Simulation summary

With DFT-r2SCAN, we obtain for the (111) surface of D022 TaNi3 (I4/mmm) (no spin) a surface energy per unit area of 2.8 J/m2.
Calculations on Ni4Pt5 (C2/m) with DFT-r2SCAN yield a formation energy per atom of -0.1 eV/atom.
With r2SCAN+rVV10, we obtain for Na3Ag3Bi2 (R-3m) a D_calc of 6.47 g cm⁻³ and a cohesive energy of the solid of 2.48 eV/atom.
Calculations on Cd2PtO4 (Pbam) with an optimally tuned hybrid (PBE-based) yield a tuned fraction of short-range exact exchange of 18.7 % and a Wannier function spread (tuning orbital) of 0.95 Å².
With DFT-r2SCAN, we obtain for Na2BeSe2 (Ibam) a calculated VBM–CBM gap of 3.5 eV.
With DFT-HSE06, we obtain for K5AgI4 (I4/mmm) a calculated VBM–CBM gap of 2.1 eV.
Calculations on LaNi2Al3 (Cmcm) with DFT-r2SCAN yield a bulk modulus of 105 GPa.
With DFT-r2SCAN, we obtain for ThNi2Al (Pmma) a D_calc of 9.00 g cm⁻³, a ΔE vs. competing phases of 48 meV/atom, a cohesive energy of the solid of 5.23 eV/atom and a Fermi-level density of states of 0.62 per eV per atom.
Calculations on CoAlSi (P21/m) with DFT-r2SCAN yield a magnetic moment of 0.0 μB/atom.
With DFT-HSE06, we obtain for BaS2 (C2/c) a calculated E_g^dir of 2.73 eV.
With DFT-r2SCAN, we obtain for BeCdGe2As4 (I-4) a D_calc of 5.23 g cm⁻³ and a ΔE vs. competing phases of 39 meV/atom.
Calculations on SrMg2Sb2 (P-3m1) with DFT-r2SCAN yield a D_calc of 4.15 g cm⁻³, a ΔE vs. competing phases of -119 meV/atom and a cohesive energy of the solid of 3.00 eV/atom. In the lab, it shows a density of 4.2 g/cm³ (Al2CaSi2 type, X-ray density).
Calculations on the (110) surface of AgTe5 (Cmcm) with r2SCAN+rVV10 yield a vacuum work function of 4.8 eV.
Calculations on Mn2Be3B2 (C2/m) with DFT-r2SCAN yield a shear modulus of 173 GPa and an elastic modulus of 387 GPa.
Calculations on NiS3O9 (Cc) with r2SCAN+U yield a formation energy per atom of -1.3 eV/atom.
With r2SCAN+U, we obtain for MgVF5 (C2/c) a calculated VBM–CBM gap of 1.8 eV.